Calculated properties

Calculations on Ru-site Al at the energy barrier top for 1/3[-12-10] shear on (10-10) in Ru in No. 194 with PBEsol on r²SCAN geometries (remark: not checked against measurements) yield an E_seg at the site nearest the fault plane, negative for binding of -0.366 eV and a segregation energy at the lowest-energy site near the fault (negative = bound) of -0.593 eV.
With DD-PBE0, we obtain for one N atom replacing one O atom in amorphous In-Zn oxide (In:Zn atomic ratio 1:1) (site: O, original first shell: 3 Zn at 1.92/1.96/2.04 Å + 1 In at 2.21 Å) (remark: a learned potential made the glass; not checked against measurements, and a related check on crystals missed; a single hole may be bound too weakly; one site in one model; includes a lasting rearrangement of the glass) an effective U of the defect of -0.57 eV.
With HSE06, we obtain for Mn_i in zinc blende Ge0.5Si0.5 (remark: a lower state may be missing; less sure for a partly filled d or f shell; this method missed its lab check) a trap level Et − Ev (+2/+1) of 0.38 eV, a trap depth Ec − Et (+2/+1) of 0.71 eV, a trap level Et − Ev (+1/0) of 0.95 eV and a trap depth Ec − Et (+1/0) of 0.14 eV.
Calculations on gaseous SnF4(SMe2)⁻ (doublet, anion of: (dimethyl sulfide)tetrafluorotin) with ωB97X-D3(BJ) yield a shortest central atom–ligand distance d(Sn–F) of 1.971 Å, a longest Sn(center)–F(ligand) distance of 2.034 Å, a Sn–S separation of 3.009 Å, a θ_min(F–Sn–F) of 90 degrees, a maximum bond angle θ(F-Sn-F) of 159 degrees and a smallest F–Sn–S bond angle of 78 degrees.